Calculated properties

[r²SCAN+rVV10 shifted to the HSE06 gap] KCeUS4 (space group Imma): refractive index at long wavelengths = 2.04, electronic permittivity = 4.18, refractive index at 589 nm = 2.12, birefringence at long wavelengths = 0.087, birefringence at 589 nm = 0.125, onset of direct absorption at 1 per μm = 2.56 eV
[r²SCAN+rVV10 shifted to the HSE06 gap] K2CuAs (space group Cmcm): refractive index at long wavelengths = 2.47, electronic permittivity = 6.09, refractive index at 589 nm = 2.92, birefringence at long wavelengths = 0.387, birefringence at 589 nm = 0.717, onset of direct absorption at 1 per μm = 2.28 eV
[r²SCAN shifted to the HSE06 gap] CoCr₂Se₃S (space group Cm, no. 8): refractive index at long wavelengths = 3.46, electronic permittivity = 12.0, refractive index at 589 nm = 3.95, birefringence at long wavelengths = 0.257, birefringence at 589 nm = 0.627, onset of direct absorption at 1 per μm = 1.60 eV
[r²SCAN shifted to the HSE06 gap] WSiO₅ (space group C2/c, no. 15): refractive index at long wavelengths = 2.08, electronic permittivity = 4.33, refractive index at 589 nm = 2.16, birefringence at long wavelengths = 0.158, birefringence at 589 nm = 0.186, Abbe number = 18